Calculated properties

| crystal | space group | system | method | result |
|---|---|---|---|---|
| FeSc3O6 | P-1, no. 2 | - | r2SCAN+U | mean atomic volume 11.5 Å³/atom |
| SrNi4O8 | R-3m, no. 166 | (01-18) facet | r2SCAN meta-GGA | specific surface energy 0.87 J/m2 |
| tricobalt tetraselenide | P-31m, no. 162 | - | r2SCAN meta-GGA | site magnetic moment (max.) 2.06 μB; μ_0M_s 0.10 T; modulus of the electron spin polarization P(EF) 59 %; magnetic energy difference ΔE = E_other − EFM (lowest-energy other order) -30 meV per magnetic atom |
| TiNbWAu | P4/nmm, no. 129 | - | r2SCAN meta-GGA | theoretical density 12.84 g/cm³; energy above the convex hull of competing phases 103 meV per atom; energy of cohesion 5.79 eV per atom; total DOS at the Fermi energy 0.95 per eV per atom |